Calculated properties

Within LC-ωPBE-D3(BJ)/SMD//B3LYP-D4, Si-O bond breaking by HF(aq) in SiO2 modeled as a Si(OH)F2-OSiH3 cluster (no additional explicit waters, 1 M etchant, associative pathway) (remark: this method missed its lab check) is found to have a ΔG‡ at 25 °C (maximum rise in G from the reactants or any prior minimum) of 96.1 kJ/mol and a lg(k/s⁻¹) per bond from Eyring theory at 25 °C and c(etchant) = 1 mol/L of -4.0.
A surface Hf atom (bonded to 5 O, and to Cl of the adsorbate; 1.6 Å below the adsorbate-free surface's top heavy atom) beside intact adsorbed WCl6 on hydroxylated monoclinic HfO2(-111), with 2.3 terminal OH and 2.3 bridging OH per nm² (coverage 0.76 per nm²) was studied in r²SCAN ΔSCF on r²SCAN+rVV10 geometries (remark: its lab check passed, but had no case like this; at best metastable, as a reacted form is lower; a bond of the surface opens; less sure for a transition metal in a compound), where its XPS chemical shift of Hf 4f7/2 from the substrate component equals 0.17 eV, its initial-state term of ΔEB(Hf 4f7/2) relative to the substrate line equals 0.12 eV and its Hf 4f7/2 XPS shift due to final-state effects, measured from the substrate's own peak equals 0.05 eV.
an isolated W adatom on Ir(111) under 1.5% biaxial compressive strain was studied in PBEsol (remark: the same calculation in r2SCAN+rVV10 missed its lab check on metal adatoms), where its Eb of the adatom relative to the free atom (negative = bound) equals -7.165 eV.
Within PBEsol, wurtzite-type Al0.75Sc0.25N with zinc substituted on 8.33% and titanium on 8.33% of the cation sites (0 GPa, one Al28Sc12Ti4Zn4N48 quasirandom supercell, spatially uniform +P to −P switching through P6_3/mmc) (remark: the same calculation in r2SCAN+rVV10 missed its lab check; real films switch at far lower fields) is found to have an intrinsic Ec from the steepest slope of the path (forward) of 8.3 MV/cm and a theoretical intrinsic coercivity from the steepest slope of the polarization-reversal path, backward of 7.7 MV/cm.
An O atom (bonded to 3 Zn; 3.07 Å from the defect) at an O vacancy with one H 2.5 Å away (charge -1; as H on metal; the missing O was bonded to 1 Ga and 3 Zn; the metals nearest to the vacant site are Ga at 1.6 Å, Zn at 1.6 Å, Zn at 1.7 Å, Zn at 2.5 Å and Ga at 3.2 Å) in Ga-Zn-O in the amorphous phase (Ga:Zn at. ratio 1:5) was studied in HSE06 on r²SCAN geometries (remark: such values missed their lab check; a learned potential made the glass; metals trap two of the electrons, and in HSE06 such forms are almost never as stable as charge +1), where its electric quadrupole coupling constant C_Q of the O-17 nucleus equals 4.37 MHz.
Interstitial Ag in zinc-blende GaAs (space group F-43m) (charge +1, atom: Ga with 4 As at 2.40 to 2.54 Å and 1 Ag at 2.62 Å, 2.6 Å from the defect) was studied in r²SCAN ΔSCF (remark: such values missed their lab check, which had only other elements; one k-point can split like atoms by about 0.3 eV), where its Ga 2p binding energy shift with respect to the pristine bulk equals 0.41 eV, its initial-state Ga 2p binding-energy shift with respect to the pristine crystal equals 0.46 eV and its screening contribution to the Ga 2p binding-energy shift with respect to the pristine crystal equals -0.05 eV.
Within r²SCAN, Mn at the Σ9 (221)[1-10] symmetric tilt grain boundary in bcc Mo (substituting for Mo, 3.36 solute atoms per nm²) (remark: the functionals differ on the solute's moment) is found to have a manganese solute magnetic moment of 2.29 Bohr magnetons.
Within LAK ΔSCF on r²SCAN geometries, an O atom (neighbours Ga at 1.84 Å (which has 4 O), In at 2.02 Å (4 O), In at 2.08 Å (5 O); 2.44 Å from the defect) at an O vacancy holding one H (charge +1; as H on metal; the missing O was bonded to 3 In and 1 Ga; nearest metals In at 2.3 Å, In at 2.4 Å, Ga at 2.4 Å, In at 2.5 Å and Ga at 2.8 Å) in amorphous In-Ga-Zn oxide (In:Ga:Zn = 2:3:1) (remark: not checked against measurements; a learned potential made the glass; without the cell's charged background, about 0.2 eV higher per unit of positive charge) is found to have a core-electron binding energy shift ΔCEBE of O 1s from the O mean in the defect-free film of 0.55 eV.
Within ωB97M-V//r²SCAN+rVV10, ZrCp(NMe2)3 adsorbed on bare β-Ga2O3(010) (molecularly adsorbed at 0.73 per nm²) (remark: not checked against measurements; the surface is metastable, as it has a lower form; a bond of the surface opens) is found to have an Ead (negative values indicate attraction to the surface) of -5.01 eV.
Within ωB97M-V//ωB97X-D3(BJ), the reactant complex of the gas-phase abstraction MoCp2Cl2 + SiH3 → MoCp2Cl + SiH3Cl (doublet state) (remark: not checked against measurements) is found to have a ΔH(298 K) relative to separated reactants of -13.6 kJ/mol.
Within r²SCAN on HSE06 geometries, a substitutional Ni impurity at the Ti site in tetragonal STO (space group I4/mcm, No. 140) (charge -2, spin 1, about C4h symmetry, nucleus: Ni with 6 O at 2.04 Å, part of the defect and with the most spin) (remark: transition-metal guests' couplings missed their lab check; some of the distortion may be the host's own; the orbital term is left out, and may be large) is found to have a b(⁶¹Ni) (A∥ = a_iso + 2b) of -0.03 MHz.
Within DD-r²SCAN, Ca on Ga's site next to a vacancy of Ga in wurtzite GaN (space group P63mc) (net spin 0 μB at charge 0 and 1 μB at charge -1) is found to have a mass-weighted atomic displacement between the relaxed 0 and -1 charge states of 2.19 amu^½ Å and a ΔR_max between charge states 0 and -1 of 0.13 Å.
An O atom (bonded to 2 In and 1 Zn; to 3 In and 1 Zn without the defect; 1.78 Å from the defect) at interstitial H (charge +1; as a hydroxyl; nearest metals Zn at 2.5 Å, In at 2.7 Å, Zn at 2.7 Å, In at 2.8 Å and In at 3.5 Å) in amorphous In-Ga-Zn oxide (In:Ga:Zn = 2:1:2) was studied in r²SCAN (remark: not checked against measurements; a learned potential made the glass; includes a lasting rearrangement of the glass; without the cell's charged background, about 0.2 eV higher per unit of positive charge; with the core hole its sign may differ), where its initial-state O 1s core-level binding energy shift relative to the O average in the defect-free film equals 0.09 eV and its initial-state O 1s core-level binding energy shift relative to the same atom in the defect-free structure equals -0.32 eV.
Within r²SCAN+rVV10, the band of the C-C stretch of CH3 bonded to C (mixed with the rock of CH3 bonded to C; the higher in wavenumber of 2 such; 2 modes per cell) at the reacting site after the step O-H* + SiMe3(NEt2) → O-SiMe2(NEt2)* + CH4 on a-SiO2 (4.1 OH/nm²) (1.5 nm² surface cell) (remark: such values missed their lab check in r2SCAN+rVV10; one small patch, and a learned potential made the glass; the product may have lower forms) is found to have a position of the band's lowest-lying mode in the harmonic approximation of 1036 cm⁻¹ and an upper end of the band's harmonic frequency range of 1069 cm⁻¹.
Within HSE06 (partly with r²SCAN force constants) + T-matrix and Boltzmann transport, a Mn substitutional in Si (silicon) (defect charge +1, spin moment 2 μB, phonon-electron scattering not included) (remark: the same calculation in r2SCAN missed its lab check on dopants that give free carriers; leaves out scattering by the defect's spin or reorientation; rough, as it's largely extrapolated to long waves; from a small supercell, whose images affect the defect strongly) is found to have a lattice thermal conductivity at 300 K for a defect concentration of 1 × 10²¹ cm⁻³ of 28.0 W/m·K.
interstitial H in amorphous In-Ga-Zn oxide (In:Ga:Zn = 2:1:1) (mean over samples) was studied in HSE06 (relaxed in HSE06) + transition-state theory with r²SCAN prefactors (remark: a learned potential made the glass; the activation energy is too high, to judge by measurements), where its log D (base 10, D in cm²/s) at 100 °C with EF pinned at the CBM and trapping in the -1 charge state equals -18.2.
The band of the scissor of CH2 bonded to C and Zn (one mode per cell) at the reacting site after the step ZnEt2 → ZnEt* + Et* on bare Rh(111) (1.0 nm² cell) was studied in PBEsol (remark: such values missed their lab check in r2SCAN+rVV10; the product may have lower forms), where its ω_harm equals 1377 cm⁻¹.
Within G0W0@ωB97X-D3(BJ)//ωB97X-D3(BJ), gaseous BMe2Cl (name: chlorodimethylborane) is found to have an electron binding energy of occupied level 1, numbered downward from the highest with degenerate levels taken together of 11.0 eV, an electron binding energy of occupied level 2, numbered downward from the highest with degenerate levels taken together of 12.1 eV, an electron binding energy of occupied level 3, numbered downward from the highest with degenerate levels taken together of 12.7 eV, an electron binding energy of occupied level 4, numbered downward from the highest with degenerate levels taken together of 12.8 eV, an electron binding energy of occupied level 5, numbered downward from the highest with degenerate levels taken together of 14.1 eV and an electron binding energy of occupied level 6, numbered downward from the highest with degenerate levels taken together of 14.6 eV.
Sc on Hf's site next to Si on Hf's site in HfZrO4 (space group Pc) (polar orthorhombic phase, Hf and Zr in alternate (001) planes, charge 0, spin 1/2, about C1 symmetry, nucleus: Zr with 7 O at 2.01 to 2.50 Å, 2.5 Å from the atom with the most spin) was studied in DD-PBE0 on HSE06 geometries (remark: a lower, rearranged state exists), where its CQ(⁹¹Zr) equals -63.1 MHz and its atomic spin population (Voronoi partitioning) equals -0.004 electrons.
An In atom (with a share of the trapped electrons; neighbours O at 2.15, 2.17 and 2.23 Å; nearest metal In at 2.86 Å; 3.82 Å from the defect) at interstitial H (charge -1; as a hydroxyl; nearest metals Ga at 2.5 Å, Ga at 2.6 Å, Ga at 2.8 Å, Ga at 3.0 Å and Ga at 3.2 Å) in In-Ga-O in the amorphous phase (In:Ga at. ratio 1:5) was studied in r²SCAN (remark: not checked against measurements; a learned potential made the glass; metals trap two of the electrons, and in HSE06 such forms are almost never as stable as charge +1; includes a lasting rearrangement of the glass; without the cell's charged background, about 0.2 eV higher per unit of positive charge; with the core hole its sign may differ), where its initial-state In 1s core-level binding energy shift relative to the In average in the defect-free film equals 0.04 eV and its initial-state In 1s core-level binding energy shift relative to the same atom in the defect-free structure equals -0.28 eV.
Within r²SCAN with semicore states, an O atom (bonded to 1 In, 1 Ga and 1 Zn at 1.84 to 2.18 Å) in a-InGaZnO (In:Ga:Zn = 2:1:3) (quenched sample no. 7, free of defects) (remark: such values missed their lab check; a learned potential made the glass) is found to have an electric quadrupole coupling constant C_Q of the O-17 nucleus of -4.22 MHz.
Within HISS, near-interfacial oxygen vacancy in the Al2SiO5/GaN(0001) system (5.0 Angstrom into the amorphous Al2SiO5 layer from interface 1, the Ga-face (0001) GaN/Al2SiO5 interface, site bonded to 2 Al, 1 Si) (remark: one site in one model; shallow levels aren't counted; a lower structure may be missing) is found to have an equilibrium trap charge state with the Fermi level at Ev of GaN of 2 e and a thermodynamically stable charge state at EF = E_CBM in GaN of 0.00 e.
Within optB88-vdW//rev-vdW-DF2, the CH3CHCH2* → CH2CHCH2* + H* elementary reaction on Si-terminated IrSi ((011) facet, axes b < a < c) with an Si precoverage of 15.3 per nm² (supercell area of 1.57 nm²) (remark: the same calculation in rev-vdW-DF2 missed its lab check on clean surfaces' barriers; the surface itself rearranges; an adsorbed state may be short-lived; the barrier may be too high, as the path starts above the reactants' lowest state; the layer is metastable) is found to have a reverse activation barrier from the separately adsorbed products of 1.80 eV.
The complex formed by a substitutional S impurity at the N site and a substitutional Si impurity at the Al site in AlN (aluminum nitride) (charge 0, atom: S with 3 Al at 2.20 to 2.24 Å and 1 Si at 2.50 Å, part of the defect) was studied in r²SCAN ΔSCF (remark: such values missed their lab check, which had only other elements), where its ΔEB(S 2p) relative to S_N (q = +1) equals -0.94 eV, its initial-state component of the S 2p XPS chemical shift, referenced to sulfur substituting for nitrogen in the +1 charge state equals -0.80 eV and its final-state relaxation contribution to the S 2p BE shift (reference: S on the N sublattice at charge +1) equals -0.14 eV.
Within harmonic transition-state theory on optB88-vdW//rev-vdW-DF2, cleavage of hydrogen from surface-bound Ni(C2H5)Cl, with Ni(C2H4)Cl and H both staying adsorbed, on Ni2Al3(10-11) terminated by aluminum (remark: the same calculation in rev-vdW-DF2 missed its lab check on barriers; the barrier may be too low, as DFT didn't follow the whole path) is found to have a decadic logarithm of the forward rate coefficient in s⁻¹ at 200 °C of 9.3, a decadic logarithm of the forward rate coefficient in s⁻¹ at 300 °C of 9.9 and a decadic logarithm of the forward rate coefficient in s⁻¹ at 400 °C of 10.4.
Within HISS, Ga on Al's site next to interstitial H in alpha-Al2O3 (space group R-3c) (net spin 0 μB at charge -1 and 1 μB at charge -2) (remark: such barriers missed their lab check, and real ones can be far lower) is found to have a classical barrier for electron capture at charge state -1 (configuration-coordinate diagram) of 0.15 eV.
Within LC-ωPBE-D3(BJ)/SMD//B3LYP-D4, the breaking of the Si-N bond by H2PO4⁻(aq) in SiN_x modeled as the cluster Si(NH2)2(OH)-NH2 (3 extra explicit H2O, [etchant] = 1 M, associative pathway) (remark: this method missed its lab check; the change with temperature is unreliable; ωB97M-V's Si-N barriers are far below those from measured etch rates) is found to have a lg(k/s⁻¹) per bond from Eyring theory at 80 °C and c(etchant) = 1 mol/L of 8.1 and a lg(k/s⁻¹) per bond from Eyring theory at 160 °C and c(etchant) = 1 mol/L of 7.2.
Rh on Si's site in Si2CN4 (space group Aea2) was studied in r²SCAN with HSE06 band edges (remark: the carriers may be the host's own; a charge may not be stable), where its lowest stable charge state q equals -4 e.
Within r²SCAN on HSE06 geometries, the complex formed by a substitutional Si impurity at the B site and a B-site vacancy in zinc-blende boron nitride (charge 0, spin 1, about Cs symmetry, nucleus: B with 4 N at 1.50 to 1.58 Å, 3.09 Å from the atom with the most spin, mean of 2 alike) (remark: in a test radical the isotropic part was over 25% off the all-electron value) is found to have an isotropic component of the boron-11 hyperfine interaction of -8.44 MHz and a b(¹¹B) (A∥ = a + 2b) of 0.94 MHz.
an As monovacancy near the interface of Al2O3-capped, Ga-terminated GaAs(001) (1.7 Å beneath interface 1 in GaAs, upper cation-terminated (001) GaAs–Al2O3 interface) was studied in HSE06 (remark: one site in one model; shallow levels aren't counted; includes a wider rearrangement of the stack), where its equilibrium trap charge state with the Fermi level at Ev of GaAs equals 1 e and its thermodynamically stable charge state at EF = E_CBM in GaAs equals -1 e.
the dissociation of adsorbed MoCl4 into adsorbed MoCl3 and Cl on the I-covered, Si-terminated Mo3Si(110) surface (5.9 I nm⁻²) (supercell area of 1.35 nm²) was studied in rev-vdW-DF2 (remark: this method missed its lab check on clean surfaces' barriers), where its barrier height from the adsorbed reactant to the transition state equals 0.88 eV and its TS energy vs. gas-phase reactant equals 0.50 eV.
a Ga adatom on W(100) was studied in r²SCAN+rVV10 (remark: the slab's magnetism may be an artefact), where its shortest interatomic distance to W at the top of the lowest hopping barrier equals 2.56 Å, its transition-state height above the clean surface's topmost atom, for the lowest-barrier hop equals 1.82 Å, its QTAIM (Bader) charge at the saddle point of the lowest-barrier hop equals -0.09 e and its magnitude of the Hirshfeld atomic spin population N↑ − N↓ of the adatom at the easiest hop's saddle point equals 0.00 Bohr magnetons.